Simulation summary

When Nd2CrN2S [Pmmn, orthorhombic] is calculated with r²SCAN (remark: 4f levels left out), the calculated band gap is 0.00 eV.
When AgPbI3 [P21/m, monoclinic] is calculated with r²SCAN+rVV10, the shear modulus is 7.1 GPa and the Young's modulus is 18.3 GPa.
We ran r²SCAN on AuOs3O9 [P6/mmm, hexagonal] and found that its density is 8.92 g/cm³, its energy above competing phases is 126 meV/atom, its cohesive energy is 4.96 eV/atom and its states at Fermi level is 0.53 per eV per atom.
We ran r²SCAN on ordered Hf0.5Zr0.5O [P-6, hexagonal] and found that its density is 9.89 g/cm³, its energy above competing phases is 38 meV/atom, its cohesive energy is 7.28 eV/atom and its states at Fermi level is 0.02 per eV per atom.